First-principles data

r2SCAN predicts that a pair made of La incorporated on the Al sublattice and La incorporated on the Al sublattice (La_Al–La_Al) in α-Al2O3 has an association energy (La_Al¹⁺ + La_Al¹⁺ -> (La_Al-La_Al)²⁺, energy released on pairing) of 0.17 eV, an association energy (La_Al⁰ + La_Al¹⁺ -> (La_Al-La_Al)¹⁺, energy released on pairing) of 0.55 eV and an association energy (La_Al⁰ + La_Al⁰ -> (La_Al-La_Al)⁰, energy released on pairing) of 0.25 eV.

PBE0 predicts that a pair made of N incorporated on the O sublattice and Si incorporated on the Zr sublattice (N_O–Si_Zr) in baddeleyite (ZrO2) (remark: N_O–Si_Zr(+5) can rearrange into a lower defect; N_O–Si_Zr(+5) may not be converged) has an association energy (N_O⁵⁺ + Si_Zr⁰ -> (N_O-Si_Zr)⁵⁺, energy released on pairing) of 2.03 eV.

HSE06 gives a pair made of B incorporated on the Al sublattice and Be incorporated on the Al sublattice (B_Al–Be_Al) in AlN (remark: the host may rearrange around B_Al–Be_Al(+1)) an association energy (B_Al¹⁺ + Be_Al⁰ -> (B_Al-Be_Al)¹⁺, energy released on pairing) of 0.22 eV.

PBE0 gives a pair made of Si incorporated on the Sc sublattice and interstitial H (Si_Sc–H_i) in C-type Sc2O3 an association energy (Si_Sc¹⁺ + H_i¹⁺ -> (Si_Sc-H_i)²⁺, energy released on pairing) of 0.17 eV, an association energy (Si_Sc¹⁺ + H_i¹⁻ -> (Si_Sc-H_i)⁰, energy released on pairing) of 0.31 eV and an association energy (Si_Sc¹⁻ + H_i¹⁻ -> (Si_Sc-H_i)²⁻, energy released on pairing) of -0.45 eV.

PBE0 gives a pair made of C incorporated on the O sublattice and interstitial H (C_O–H_i) in α-quartz SiO2 [P3_221] an association energy (C_O⁰ + H_i¹⁺ -> (C_O-H_i)¹⁺, energy released on pairing) of 0.99 eV, an association energy (C_O¹⁻ + H_i¹⁺ -> (C_O-H_i)⁰, energy released on pairing) of 4.51 eV and an association energy (C_O⁰ + H_i¹⁻ -> (C_O-H_i)¹⁻, energy released on pairing) of 4.49 eV.

HSE06 predicts that a pair made of Ge incorporated on the La sublattice and Si incorporated on the La sublattice (Ge_La–Si_La) in hexagonal La2O3 [P-3m1] (remark: some electrons of Ge_La–Si_La(-4) may be the host's own; Ge_La–Si_La(-4) may not be converged; the host may rearrange around Ge_La–Si_La(-4)) has an association energy (EF at the CBM, energy released on pairing) of -0.50 eV.

r2SCAN predicts that F on S's site next to P on S's site in 2H-MoS2 [P63/mmc] has an association energy (F_S¹⁺ + P_S¹⁻ -> (F_S-P_S)⁰, energy released on pairing) of 0.46 eV and an association energy (F_S⁰ + P_S¹⁻ -> (F_S-P_S)¹⁻, energy released on pairing) of 0.04 eV.

HSE06 gives a pair made of substitutional In and interstitial Cr (In_Si–Cr_i) in Si an association energy (EF at the VBM, energy released on pairing) of 0.75 eV, an association energy (EF at midgap, energy released on pairing) of 0.55 eV, an association energy (EF at the CBM, energy released on pairing) of 0.55 eV and an association energy (neutral pair from neutral constituents, energy released on pairing) of 1.55 eV.

HSE06 gives a pair made of Al incorporated on the Ge sublattice and Al incorporated on the Ge sublattice (Al_Ge–Al_Ge) in quartz-type GeO2 an association energy (Al_Ge¹⁻ + Al_Ge⁰ -> (Al_Ge-Al_Ge)¹⁻, energy released on pairing) of 0.58 eV and an association energy (Al_Ge¹⁻ + Al_Ge¹⁻ -> (Al_Ge-Al_Ge)²⁻, energy released on pairing) of -1.05 eV.

r2SCAN predicts that a pair made of Mo incorporated on the W sublattice and a S-site vacancy (Mo_W–V_S) in tungstenite (WS2) [P6_3/mmc] has an association energy (Mo_W⁰ + V_S⁰ -> (Mo_W-V_S)⁰, energy released on pairing) of 0.01 eV and an association energy (Mo_W⁰ + V_S¹⁻ -> (Mo_W-V_S)¹⁻, energy released on pairing) of 0.18 eV.

HSE06 gives a pair made of Sr incorporated on the Hf sublattice and interstitial H (Sr_Hf–H_i) in ferroelectric orthorhombic HfO2 an association energy (Sr_Hf²⁻ + H_i¹⁺ -> (Sr_Hf-H_i)¹⁻, energy released on pairing) of 0.51 eV and an association energy (Sr_Hf²⁻ + H_i¹⁻ -> (Sr_Hf-H_i)³⁻, energy released on pairing) of 0.36 eV.

HSE06 predicts that a pair made of Si incorporated on the Hf sublattice and Ta incorporated on the Hf sublattice (Si_Hf–Ta_Hf) in ordered Hf0.5Zr0.5O2 [Pc] (alloy in an ordered configuration) has an association energy (Si_Hf¹⁺ + Ta_Hf¹⁺ -> (Si_Hf-Ta_Hf)²⁺, energy released on pairing) of 0.13 eV, an association energy (Si_Hf⁰ + Ta_Hf¹⁺ -> (Si_Hf-Ta_Hf)¹⁺, energy released on pairing) of 0.38 eV and an association energy (Si_Hf¹⁻ + Ta_Hf⁰ -> (Si_Hf-Ta_Hf)¹⁻, energy released on pairing) of 0.35 eV.

HSE06 predicts that Be on Ga's site next to Sc on Ga's site in wurtzite GaN [P63mc] has an association energy (Be_Ga⁰ + Sc_Ga⁰ -> (Be_Ga-Sc_Ga)⁰, energy released on pairing) of 0.13 eV and an association energy (Be_Ga¹⁻ + Sc_Ga⁰ -> (Be_Ga-Sc_Ga)¹⁻, energy released on pairing) of 0.07 eV.

HSE06 gives a pair made of Cd incorporated on the In sublattice and O incorporated on the P sublattice (Cd_In–O_P) in InP an association energy (EF at the VBM, energy released on pairing) of 0.80 eV, an association energy (EF at midgap, energy released on pairing) of 0.80 eV, an association energy (EF at the CBM, energy released on pairing) of 0.59 eV and an association energy (neutral pair from neutral constituents, energy released on pairing) of 1.95 eV.

HSE06 predicts that a pair made of C incorporated on the O sublattice and C incorporated on the O sublattice (C_O–C_O) in beta-Ga2O3 [C2/m] (remark: C_O–C_O(+6) may not be converged; the host may rearrange around C_O–C_O(+6); C_O(+5) may not be converged) has an association energy (Fermi level at the host's own trapped hole's level, energy released on pairing) of -5.97 eV.

PBE0 predicts that S on O's site next to S on O's site in wurtzite ZnO [P63mc] has an association energy (S_O⁰ + S_O⁰ -> (S_O-S_O)⁰, energy released on pairing) of -0.08 eV.